{"formula": "beta-Ga₂O₃", "case": "tin-nitrogen pair (Sn_Ga–N_O), lowest-energy configuration for each charge state", "xc": "HSE06 hybrid DFT", "remark": "not checked against measurements", "relaxation volume of the defect with charge 0 [Å^3]": 8.9, "strain derivative of the formation energy in charge state 0 under tensile biaxial strain in the (001) plane [meV/%]": -151, "formation energy change per unit tensile strain under [100] uniaxial stress, defect charge 0 [meV/%]": -40}
{"formula": "4H-SiC", "sg": "P63mc", "case": "Al on Si's site next to B on Si's site, in its lowest form at each charge", "xc": "DD-r2SCAN", "remark": "the pair may not be bound; not checked against measurements", "relaxation volume ΔV_rel of the -2 charge state, Fermi energy at the valence band edge [Å^3]": -2.0, "V_rel (q = -2, EF = CBM) [Å^3]": -3.0, "strain derivative of the defect formation energy, dE_f/dε, for biaxial tension in the (001) plane, q = -2, EF at the VBM [meV/%]": 119, "strain sensitivity of the defect formation energy under [100] uniaxial tensile stress, signed minimum over orientations (q = -2, Fermi level at VBM) [meV/%]": 43, "max ∂E_form/∂ε for [100] uniaxial stress, tension positive, maximum taken over orientations, charge state q = -2, εF = VBM [meV/%]": 53}
{"formula": "Au", "sg": "Fm-3m", "case": "Ta on Au's site next to a vacancy of Au, in the lowest form on its migration path", "xc": "DFT (PBEsol)", "remark": "this method missed its lab check", "relaxation volume [Å^3]": -6.7}
{"formula": "Si", "case": "zinc-bismuth pair (Zn_Si–Bi_Si), lowest-energy configuration for each charge state", "xc": "r2SCAN meta-GGA", "relaxation volume of the defect with charge 0 [Å^3]": 16.4, "lowest (most negative or least positive) strain derivative of the formation energy among defect orientations, (001) biaxial tension, q = 0 [meV/%]": -146, "max. slope of formation energy vs. (001) biaxial tensile strain across orientational variants of the defect, charge 0 [meV/%]": -116, "lowest slope of formation energy vs. tensile strain among defect orientations, uniaxial stress along [110], charge 0 [meV/%]": -92, "highest slope of formation energy vs. tensile strain among defect orientations, uniaxial stress along [110], charge 0 [meV/%]": -36}
{"formula": "GaN", "case": "magnesium-boron pair (Mg_Ga–B_Ga), lowest-energy configuration for each charge state", "xc": "r2SCAN meta-GGA", "remark": "not checked against measurements", "relaxation volume of the defect with charge 0 [Å^3]": -3.9, "strain derivative of the formation energy in charge state 0 under tensile biaxial strain in the (001) plane [meV/%]": 10, "lowest slope of formation energy vs. tensile strain among defect orientations, uniaxial stress along [100], charge 0 [meV/%]": -19, "highest slope of formation energy vs. tensile strain among defect orientations, uniaxial stress along [100], charge 0 [meV/%]": 37}
{"formula": "HfO2", "sg": "Pca21", "case": "Sr on Hf's site next to Ta on Hf's site, in its lowest form at each charge", "xc": "HSE06 hybrid DFT", "remark": "not checked against measurements", "relaxation volume ΔV_rel of the -2 charge state, Fermi energy at the valence band edge [Å^3]": 13.4, "V_rel (q = -2, EF = CBM) [Å^3]": 10.6}
{"formula": "cubic Y₂O₃", "sg": "#206", "case": "oxygen-germanium pair (Oᵢ–Ge_Y), lowest-energy configuration for each charge state", "xc": "r2SCAN meta-GGA", "remark": "not checked against measurements", "relaxation volume ΔV_rel of the +1 charge state, Fermi energy at the valence band edge [Å^3]": -5.4, "V_rel (q = +1, EF = CBM) [Å^3]": -1.0, "lowest (most negative or least positive) strain derivative of the formation energy among defect orientations, (001) biaxial tension, charge state +1, Fermi level at the valence band maximum [meV/%]": 24, "largest (most positive) strain derivative of the formation energy among defect orientations, (001) biaxial tension, charge state +1, Fermi level at the valence band maximum [meV/%]": 64, "strain sensitivity of the defect formation energy under [110] uniaxial tensile stress, signed minimum over orientations (q = +1, Fermi level at VBM) [meV/%]": -20, "max ∂E_form/∂ε for [110] uniaxial stress, tension positive, maximum taken over orientations, charge state q = +1, εF = VBM [meV/%]": 48}
{"formula": "m-ZrO₂", "case": "lanthanum-germanium pair (La_Zr–Ge_Zr), lowest-energy configuration for each charge state", "xc": "DD-r2SCAN", "remark": "not checked against measurements", "relaxation volume ΔV_rel of the -1 charge state, Fermi energy at the valence band edge [Å^3]": 10.3, "V_rel (q = -1, EF = CBM) [Å^3]": 10.0, "strain derivative of the defect formation energy, dE_f/dε, for biaxial tension in the (001) plane, q = -1, EF at the VBM [meV/%]": -55, "dE^f/dε under [100] uniaxial tension, charge state -1, EF = EV [meV/%]": -96}
{"formula": "cubic Sc₂O₃", "case": "hydrogen-zirconium pair (Hᵢ–Zr_Sc), lowest-energy configuration for each charge state", "xc": "DD-r2SCAN", "remark": "the pair may not be bound; not checked against measurements", "relaxation volume ΔV_rel of the -2 charge state, Fermi energy at the valence band edge [Å^3]": 10.0, "V_rel (q = -2, EF = CBM) [Å^3]": 7.4, "lowest (most negative or least positive) strain derivative of the formation energy among defect orientations, (001) biaxial tension, charge state -2, Fermi level at the valence band maximum [meV/%]": -139, "largest (most positive) strain derivative of the formation energy among defect orientations, (001) biaxial tension, charge state -2, Fermi level at the valence band maximum [meV/%]": -129, "strain sensitivity of the defect formation energy under [110] uniaxial tensile stress, signed minimum over orientations (q = -2, Fermi level at VBM) [meV/%]": -72, "max ∂E_form/∂ε for [110] uniaxial stress, tension positive, maximum taken over orientations, charge state q = -2, εF = VBM [meV/%]": -26}
{"formula": "alpha-Al₂O₃", "case": "zinc-carbon pair (Zn_Al–C_Al), lowest-energy configuration for each charge state", "xc": "HSE06 hybrid DFT", "remark": "not checked against measurements", "relaxation volume of the defect with charge 0 [Å^3]": 6.5, "strain derivative of the formation energy in charge state 0 under tensile biaxial strain in the (001) plane [meV/%]": -73, "lowest slope of formation energy vs. tensile strain among defect orientations, uniaxial stress along [100], charge 0 [meV/%]": -41, "highest slope of formation energy vs. tensile strain among defect orientations, uniaxial stress along [100], charge 0 [meV/%]": -14}
{"formula": "cassiterite (SnO₂)", "case": "calcium on the tin site, lowest-energy configuration for each charge state", "xc": "HSEsol", "remark": "not checked against measurements", "relaxation volume ΔV_rel of the -2 charge state, Fermi energy at the valence band edge [Å^3]": 11.8, "V_rel (q = -2, EF = CBM) [Å^3]": -5.3, "strain derivative of the defect formation energy, dE_f/dε, for biaxial tension in the (001) plane, q = -2, EF at the VBM [meV/%]": -189, "dE^f/dε under [100] uniaxial tension, charge state -2, EF = EV [meV/%]": -38}
{"formula": "InP", "case": "vacancy-silicon pair (V_In–Si_In), lowest-energy configuration for each charge state", "xc": "r2SCAN meta-GGA", "relaxation volume ΔV_rel of the -1 charge state, Fermi energy at the valence band edge [Å^3]": -34.4, "V_rel (q = -1, EF = CBM) [Å^3]": -48.1, "lowest (most negative or least positive) strain derivative of the formation energy among defect orientations, (001) biaxial tension, charge state -1, Fermi level at the valence band maximum [meV/%]": 107, "largest (most positive) strain derivative of the formation energy among defect orientations, (001) biaxial tension, charge state -1, Fermi level at the valence band maximum [meV/%]": 152, "strain sensitivity of the defect formation energy under [110] uniaxial tensile stress, signed minimum over orientations (q = -1, Fermi level at VBM) [meV/%]": 27, "max ∂E_form/∂ε for [110] uniaxial stress, tension positive, maximum taken over orientations, charge state q = -1, εF = VBM [meV/%]": 94}
{"formula": "AlN", "case": "yttrium-silicon pair (Y_Al–Si_Al), lowest-energy configuration for each charge state", "xc": "HSE06 hybrid DFT", "remark": "not checked against measurements", "relaxation volume of the defect with charge 0 [Å^3]": 10.6, "strain derivative of the formation energy in charge state 0 under tensile biaxial strain in the (001) plane [meV/%]": -224, "lowest slope of formation energy vs. tensile strain among defect orientations, uniaxial stress along [100], charge 0 [meV/%]": -98, "highest slope of formation energy vs. tensile strain among defect orientations, uniaxial stress along [100], charge 0 [meV/%]": -51}
{"formula": "zinc-blende GaAs", "sg": "F-43m", "case": "Cu on Ga's site next to Si on Ga's site, in its lowest form at each charge", "xc": "r2SCAN meta-GGA", "relaxation volume ΔV_rel of the -1 charge state, Fermi energy at the valence band edge [Å^3]": -8.7, "V_rel (q = -1, EF = CBM) [Å^3]": -26.4, "lowest (most negative or least positive) strain derivative of the formation energy among defect orientations, (001) biaxial tension, charge state -1, Fermi level at the valence band maximum [meV/%]": 42, "largest (most positive) strain derivative of the formation energy among defect orientations, (001) biaxial tension, charge state -1, Fermi level at the valence band maximum [meV/%]": 46, "strain sensitivity of the defect formation energy under [110] uniaxial tensile stress, signed minimum over orientations (q = -1, Fermi level at VBM) [meV/%]": 21, "max ∂E_form/∂ε for [110] uniaxial stress, tension positive, maximum taken over orientations, charge state q = -1, εF = VBM [meV/%]": 23}
{"formula": "cuprite Cu₂O", "case": "nitrogen-chlorine pair (N_O–Cl_O), lowest-energy configuration for each charge state", "xc": "DD-r2SCAN", "remark": "not checked against measurements", "relaxation volume ΔV_rel of the +1 charge state, Fermi energy at the valence band edge [Å^3]": 12.5, "V_rel (q = +1, EF = CBM) [Å^3]": 15.8}
{"formula": "Ag", "case": "single vacancy next to a substitutional vanadium impurity, lowest-energy state along the hop path", "xc": "DFT (PBEsol)", "remark": "a rival form or path lies close; this method missed its lab check", "relaxation volume [Å^3]": -6.3}
{"formula": "c-BN", "case": "carbon-beryllium pair (C_B–Be_B), lowest-energy configuration for each charge state", "xc": "HSE06 hybrid DFT", "remark": "the pair may not be bound; not checked against measurements", "relaxation volume ΔV_rel of the -2 charge state, Fermi energy at the valence band edge [Å^3]": 6.5, "V_rel (q = -2, EF = CBM) [Å^3]": 5.5, "lowest (most negative or least positive) strain derivative of the formation energy among defect orientations, (001) biaxial tension, charge state -2, Fermi level at the valence band maximum [meV/%]": -297, "largest (most positive) strain derivative of the formation energy among defect orientations, (001) biaxial tension, charge state -2, Fermi level at the valence band maximum [meV/%]": -197, "strain sensitivity of the defect formation energy under [110] uniaxial tensile stress, signed minimum over orientations (q = -2, Fermi level at VBM) [meV/%]": -198, "max ∂E_form/∂ε for [110] uniaxial stress, tension positive, maximum taken over orientations, charge state q = -2, εF = VBM [meV/%]": -22}
{"formula": "HfZrO4", "sg": "Pc", "case": "Al on Hf's site next to Ta on Hf's site, an ordered alloy, in its lowest form at each charge", "xc": "r2SCAN meta-GGA", "remark": "not checked against measurements", "relaxation volume of the defect with charge 0 [Å^3]": -6.0, "strain derivative of the formation energy in charge state 0 under tensile biaxial strain in the (001) plane [meV/%]": 86, "formation energy change per unit tensile strain under [100] uniaxial stress, defect charge 0 [meV/%]": -16}
{"formula": "zinc-blende ZnS", "sg": "F-43m", "case": "Ga on Zn's site next to a vacancy of Zn, in the lowest form on its migration path", "xc": "DFT (PBEsol)", "remark": "not checked against measurements", "relaxation volume ΔV_rel of the -1 charge state, Fermi energy at the valence band edge [Å^3]": -10.1, "V_rel (q = -1, EF = CBM) [Å^3]": -18.9}
{"formula": "CuAu-type In₀.₅Ga₀.₅As", "case": "silver on the gallium site, ordered phase of the alloy, minimum-energy defect configuration at each q", "xc": "DD-r2SCAN", "remark": "not checked against measurements", "relaxation volume ΔV_rel of the -1 charge state, Fermi energy at the valence band edge [Å^3]": 5.5, "V_rel (q = -1, EF = CBM) [Å^3]": -10.5, "strain derivative of the defect formation energy, dE_f/dε, for biaxial tension in the (001) plane, q = -1, EF at the VBM [meV/%]": -59, "dE_f/dε under uniaxial stress ∥ [100] (tetragonal setting, tensile ε > 0, charge state -1, EF = E_VBM) [meV/%]": -29}
{"formula": "ZnO", "case": "sulfur-copper pair (S_O–Cu_Zn), lowest-energy configuration for each charge state", "xc": "HSE06 hybrid DFT", "remark": "not checked against measurements", "relaxation volume of the defect with charge 0 [Å^3]": 11.5, "strain derivative of the formation energy in charge state 0 under tensile biaxial strain in the (001) plane [meV/%]": -127, "lowest slope of formation energy vs. tensile strain among defect orientations, uniaxial stress along [100], charge 0 [meV/%]": -57, "highest slope of formation energy vs. tensile strain among defect orientations, uniaxial stress along [100], charge 0 [meV/%]": -25}
{"formula": "GaP", "case": "indium in an interstitial position, lowest-energy state along the hop path", "xc": "r2SCAN meta-GGA", "remark": "a rival form or path lies close; not checked against measurements", "relaxation volume ΔV_rel of the +1 charge state, Fermi energy at the valence band edge [Å^3]": 31.1, "V_rel (q = +1, EF = CBM) [Å^3]": 28.0}
{"formula": "rhombohedral perovskite AlLaO₃", "case": "vanadium on the aluminum site, lowest-energy configuration for each charge state", "xc": "r2SCAN meta-GGA", "remark": "rough, as the host's stress is far from linear; not checked against measurements", "relaxation volume ΔV_rel of the +2 charge state, Fermi energy at the valence band edge [Å^3]": 2.6, "V_rel (q = +2, EF = CBM) [Å^3]": 0.7, "strain derivative of the defect formation energy, dE_f/dε, for biaxial tension in the (001) plane, q = +2, EF at the VBM [meV/%]": -49, "dE^f/dε under [100] uniaxial tension, charge state +2, EF = EV [meV/%]": -11}
{"formula": "AlCo", "sg": "#221", "case": "phosphorus trapped by the aluminum vacancy, P coordinated by 8 Co and 6 Al", "xc": "r2SCAN meta-GGA", "remark": "run without spin, though r2SCAN would give the crystal moments; rough, from a coarse k-mesh", "relaxation volume [Å^3]": -2.6}
{"formula": "TiCo", "sg": "#221", "case": "carbon trapped by the titanium vacancy, C coordination: 2 Co + 4 Ti, one Co relocated (Co site → Ti site)", "xc": "r2SCAN meta-GGA", "remark": "run without spin, though r2SCAN and PBEsol would make the crystal ferromagnetic; rough, from a coarse k-mesh", "relaxation volume [Å^3]": 1.5}
{"formula": "MgO", "case": "sodium-boron pair (Na_Mg–B_Mg), lowest-energy configuration for each charge state", "xc": "r2SCAN meta-GGA", "remark": "not checked against measurements", "relaxation volume of the defect with charge 0 [Å^3]": 6.1, "lowest (most negative or least positive) strain derivative of the formation energy among defect orientations, (001) biaxial tension, q = 0 [meV/%]": -95, "max. slope of formation energy vs. (001) biaxial tensile strain across orientational variants of the defect, charge 0 [meV/%]": -76, "lowest slope of formation energy vs. tensile strain among defect orientations, uniaxial stress along [110], charge 0 [meV/%]": -74, "highest slope of formation energy vs. tensile strain among defect orientations, uniaxial stress along [110], charge 0 [meV/%]": 2}
{"formula": "HfC", "sg": "#225", "case": "boron trapped by the hafnium vacancy, 4 C neighboring B, with off-lattice displacement of host C", "xc": "r2SCAN meta-GGA", "remark": "rough, from a coarse k-mesh", "relaxation volume [Å^3]": -4.8}
{"formula": "CdTe", "case": "copper on the cadmium site, lowest-energy configuration for each charge state", "xc": "r2SCAN meta-GGA", "remark": "not checked against measurements", "relaxation volume of the defect with charge 0 [Å^3]": -23.3, "lowest (most negative or least positive) strain derivative of the formation energy among defect orientations, (001) biaxial tension, q = 0 [meV/%]": 2, "max. slope of formation energy vs. (001) biaxial tensile strain across orientational variants of the defect, charge 0 [meV/%]": 57, "lowest slope of formation energy vs. tensile strain among defect orientations, uniaxial stress along [110], charge 0 [meV/%]": 1, "highest slope of formation energy vs. tensile strain among defect orientations, uniaxial stress along [110], charge 0 [meV/%]": 29}
{"formula": "AlCu", "sg": "#12", "case": "Cl at a vacancy of Cu near Cu on Al's site, on one Al 2d site, cell angle β = 125°", "xc": "r2SCAN meta-GGA", "relaxation volume in a 240-site supercell [Å^3]": 10.4, "nearest defect atom–Al distance [Å]": 2.27, "Bader charge of the Cl defect atom [e]": -1.02}
{"formula": "diamond (C)", "case": "substitutional palladium impurity, lowest-energy configuration for each charge state", "xc": "HSE06 hybrid DFT", "remark": "the spin is unsure", "relaxation volume of the defect with charge 0 [Å^3]": 12.6, "strain derivative of the formation energy in charge state 0 under tensile biaxial strain in the (001) plane [meV/%]": -650, "lowest slope of formation energy vs. tensile strain among defect orientations, uniaxial stress along [110], charge 0 [meV/%]": -373, "highest slope of formation energy vs. tensile strain among defect orientations, uniaxial stress along [110], charge 0 [meV/%]": -271}
{"formula": "wurtzite BeO", "sg": "#186", "case": "fluorine-fluorine pair (F_O–F_O), lowest-energy configuration for each charge state", "xc": "DD-r2SCAN", "remark": "the pair may not be bound; not checked against measurements", "relaxation volume ΔV_rel of the +2 charge state, Fermi energy at the valence band edge [Å^3]": 4.9, "V_rel (q = +2, EF = CBM) [Å^3]": 21.2, "strain derivative of the defect formation energy, dE_f/dε, for biaxial tension in the (001) plane, q = +2, EF at the VBM [meV/%]": -8, "strain sensitivity of the defect formation energy under [100] uniaxial tensile stress, signed minimum over orientations (q = +2, Fermi level at VBM) [meV/%]": -4, "max ∂E_form/∂ε for [100] uniaxial stress, tension positive, maximum taken over orientations, charge state q = +2, εF = VBM [meV/%]": 0}
{"formula": "α-quartz GeO₂", "case": "hafnium in an interstitial position, lowest-energy state along the hop path", "xc": "DFT (PBEsol)", "remark": "a rival form or path lies close; not checked against measurements", "relaxation volume ΔV_rel of the +4 charge state, Fermi energy at the valence band edge [Å^3]": -8.1, "V_rel (q = +4, EF = CBM) [Å^3]": 11.9}